PET-OMat-S (machine-learned potential) predicts that AlRhRuMo (P4mm, no. 99) has an elastic constant C44 of 143.6 GPa, a Poisson's ratio (Hill average) of 0.290, a longitudinal speed of sound in a polycrystal of 6.248 km/s, a transverse speed of sound in a polycrystal of 3.400 km/s and an elastic Debye temperature of 466.7 K.

DFT-PBEsol predicts that B1 ScS (under 7.5 GPa) has an elastic constant C44 of 37.64 GPa, a Poisson's ratio (Hill average) of 0.288, a longitudinal speed of sound in a polycrystal of 7.681 km/s, a transverse speed of sound in a polycrystal of 4.192 km/s and an elastic Debye temperature of 552.0 K.